{"formula": "tetragonal MgP2Pb", "sg": "I-42d", "case": "+2.4% axial strain along [001] at fixed cross-section", "xc": "HSE06", "electron effective mass m* [m₀]": 0.10}
{"formula": "LaAuSe2", "sg": "Pc", "xc": "optPBE-vdW", "electron effective mass m* [m₀]": 0.76}